Calculated properties

| Compound | Space group | Theory | Result |
|---|---|---|---|
| Sn4AsSe7 | Cm | r2SCAN+rVV10 | As–Se nearest-neighbor distance 2.43 Å; Sn–Se nearest-neighbor distance 2.65 Å |
| CsCu2IBrCl | P2_1/m | r2SCAN+rVV10 | CBM effective mass 0.40 m_e |
| PbHgI2 | R3m | r2SCAN+rVV10 | formation energy -0.45 eV atom⁻¹ |
| SrCl2·6H2O | P321 | r2SCAN+rVV10 | electron DOS mass m_de 0.47 m_e; 300 K effective density of conduction-band states N_C 8e+18 cm^-3; CB1–CB2 separation 2.19 eV; hole effective mass 3.1 m_e; hole density-of-states effective mass 5.2 m_e; valence-band effective DOS at room temperature 3e+20 cm^-3 |